Simulation summary

Crystal	Space group	Case	Theory	Result
Rb2PtS2	Immm	-	hybrid DFT (HSE06)	calculated smallest direct gap 2.970 eV
SbBr3	R-3, no. 148	freestanding sheet, 4-layer slab	PBE+D3(BJ)	CBM depth below vacuum 4.21 eV